First-principles data

PBEsol on HSE06 geometries run on c-Si, Zr interstitial (Zr_i), charge +1, spin 3/2, about Td symmetry, nucleus: Si with 4 Si at 2.34 to 2.47 Å and 1 Zr at 2.81 Å, 2.81 Å from the atom with the most spin, mean of 6 alike finished: local spin population from Voronoi analysis = 0.123 electrons